Simulation summary

Task: estimate the r2SCAN+rVV10 result for Tl2ZrS3 (space group P2_1/m).
Answer: m_h* (22° from a) 0.18 m0, hole effective mass along the b axis 1.0 m0 and hole effective mass along a direction 11° from [101] 1.2 m0